Computed values

With optB88-vdW//r2SCAN+rVV10, we obtain for tricarbonyl(trimethylenemethane)ruthenium adsorbed on a full inhibitor layer of butanethiol (bound by BuSH → C4H9S* + ½ H2; 6.1 per nm²), less one molecule per cell, on bare W(110) surface (supercell area of 1.48 nm²) (remark: not checked against measurements; the reference layer relaxed to a lower form) a molecular adsorption energy (negative if bound) of -0.74 eV. Calculations on tricarbonyl(trimethylenemethane)ruthenium adsorbed on a full inhibitor layer of butyltrihydroxysilane (bound by Si(nBu)(OH)3 → SiC4H11O3* + ½ H2; 5.1 per nm²) on bare Ru(0001) (1.57 nm² cell) with r2SCAN+rVV10 (remark: not checked against measurements) yield a molecular adsorption energy (negative if bound) of -0.42 eV. Calculations on trichloro(cyclopentadienyl)hafnium adsorbed on a full inhibitor layer of acetic acid (bound by AcOH + OH* → C2H3O2* + H2O; 6.7 per nm²), less one molecule per cell, on amorphous HfO$_2$ surface with an OH density of 6.7 nm⁻² (supercell area of 1.19 nm²) with r2SCAN+rVV10 (remark: not checked against measurements; includes a rearrangement of the surface; one patch of a glass that a learned potential made) yield a molecular adsorption energy (negative if bound) of -1.14 eV. Calculations on Mo(CO)6 adsorbed on a full inhibitor layer of pivalic acid (bound by tBuCOOH → C5H9O2* + ½ H2; 3.9 per nm²) on pristine (100) surface of TiN (supercell area of 1.78 nm²) with rev-vdW-DF2//r2SCAN+rVV10 (remark: not checked against measurements; its electronic state is in doubt; the reference layer relaxed to a lower form) yield a molecular adsorption energy (negative if bound) of -0.33 eV. With optB88-vdW//r2SCAN+rVV10, we obtain for TiBr4 adsorbed on a full inhibitor layer of aniline (bound by aniline → C6H6N* + ½ H2; 5.4 per nm²), less one molecule per cell, on bare Cu(111) (1.48 nm² cell) (remark: not checked against measurements) a molecular adsorption energy (negative if bound) of -0.59 eV. With HSE06-D3(BJ)//r2SCAN+rVV10, we obtain for bis(ethylcyclopentadienyl)ruthenium adsorbed on a full inhibitor layer of octylphosphonic acid (bound by OctPO3H2 + OH* → PC8H18O3* + H2O; 4.1 per nm²) on amorphous SiO$_2$ surface with an OH density of 4.1 nm⁻² (supercell area of 1.45 nm²) (remark: not checked against measurements; one patch of a glass that a learned potential made; the slab has a lower form) a molecular adsorption energy (negative if bound) of -0.65 eV.